Calculated properties

We ran HSE06 + Boltzmann transport with a constant mean free path on Sc3SnB (space group Pm-3m) (r2SCAN structure) (remark: the same calculation in r2SCAN missed its lab check; the mean Hall coefficient's sign depends on the scattering that is assumed) and found that its apparent carrier density from the size of the mean Hall coefficient at 295 K is 2.30 ×10²² cm⁻³ and its Hall mobility at 295 K per nm of mean free path is 0.350 cm²/(V s).
When Sr₃In₁₁ (space group Immm) (structure optimized with r2SCAN, axes chosen so that c > b > a) is calculated with PBEsol + Boltzmann transport with a constant mean free path (remark: the same calculation in r2SCAN missed its lab check), the apparent carrier density from the size of the mean Hall coefficient at 295 K is 3.54 ×10²² cm⁻³ and the Hall mobility at 295 K per nm of mean free path is 0.844 cm²/(V s).
When Ca₅Au₃ (space group I4/mcm) (relaxed using the r2SCAN functional) is calculated with LAK + Boltzmann transport with a constant mean free path (remark: the same calculation in r2SCAN missed its lab check), the apparent carrier density from the size of the mean Hall coefficient at 295 K is 1.14 ×10²² cm⁻³ and the Hall mobility at 295 K per nm of mean free path is 2.36 cm²/(V s).
When V3B2 (space group P4/mbm) (r2SCAN structure) is calculated with HSE06 + Boltzmann transport with a constant mean free path (remark: the same calculation in r2SCAN missed its lab check), the apparent carrier density from the size of the mean Hall coefficient at 295 K is 2.05 ×10²² cm⁻³ and the Hall mobility at 295 K per nm of mean free path is 2.00 cm²/(V s).
We ran HSE06 + Boltzmann transport with a constant mean free path on Ta₂Be (space group I4/mcm) (relaxed using the r2SCAN functional) (remark: the same calculation in r2SCAN missed its lab check) and found that its apparent carrier density from the size of the mean Hall coefficient at 295 K is 1.74 ×10²² cm⁻³ and its Hall mobility at 295 K per nm of mean free path is 2.70 cm²/(V s).
When HfMo₂ (space group Fd3̄m) (relaxed using the r2SCAN functional) is calculated with PBEsol + Boltzmann transport with a constant mean free path (remark: the same calculation in r2SCAN missed its lab check), the apparent carrier density from the size of the mean Hall coefficient at 295 K is 42.9 ×10²² cm⁻³ and the Hall mobility at 295 K per nm of mean free path is 0.123 cm²/(V s).
We ran HSE06 + Boltzmann transport with a constant mean free path on C49 HfSi2 (space group Cmcm) (r2SCAN structure, axes c < a < b) (remark: the same calculation in r2SCAN missed its lab check; so anisotropic that a polycrystal's value can lie far from the mean) and found that its apparent carrier density from the size of the mean Hall coefficient at 295 K is 0.384 ×10²² cm⁻³ and its Hall mobility at 295 K per nm of mean free path is 7.30 cm²/(V s).
When CaNi₁₂B₆ (space group R3̄m) (relaxed using the r2SCAN functional) is calculated with PBEsol + Boltzmann transport with a constant mean free path (remark: the same calculation in r2SCAN missed its lab check), the apparent carrier density from the size of the mean Hall coefficient at 295 K is 12.4 ×10²² cm⁻³ and the Hall mobility at 295 K per nm of mean free path is 0.356 cm²/(V s).
When CeCo4B4-type LuRh₄B₄ (relaxed using the r2SCAN functional) is calculated with HSE06 + Boltzmann transport with a constant mean free path (remark: the same calculation in r2SCAN missed its lab check), the apparent carrier density from the size of the mean Hall coefficient at 295 K is 4.39 ×10²² cm⁻³ and the Hall mobility at 295 K per nm of mean free path is 1.01 cm²/(V s).
When NaAlSi (space group P4/nmm) (relaxed using the r2SCAN functional) is calculated with LAK + Boltzmann transport with a constant mean free path (remark: the same calculation in r2SCAN missed its lab check; so anisotropic that a polycrystal's value can lie far from the mean), the apparent carrier density from the size of the mean Hall coefficient at 295 K is 0.0282 ×10²² cm⁻³ and the Hall mobility at 295 K per nm of mean free path is 19.7 cm²/(V s).
We ran PBEsol + Boltzmann transport with a constant mean free path on Ni₃C (space group R3̄c) (relaxed using the r2SCAN functional) (remark: the same calculation in r2SCAN missed its lab check) and found that its apparent carrier density from the size of the mean Hall coefficient at 295 K is 13.3 ×10²² cm⁻³ and its Hall mobility at 295 K per nm of mean free path is 0.450 cm²/(V s).
We ran r²SCAN with spin–orbit coupling + Boltzmann transport with a constant mean free path on HfSiTe (space group P4/nmm) (relaxed using the r2SCAN functional) (remark: the same calculation in r2SCAN missed its lab check; without dispersion, so weakly bound layers or chains may lie too far apart; so anisotropic that a polycrystal's value can lie far from the mean) and found that its apparent carrier density from the size of the mean Hall coefficient at 295 K is 1.09 ×10²² cm⁻³ and its Hall mobility at 295 K per nm of mean free path is 1.97 cm²/(V s).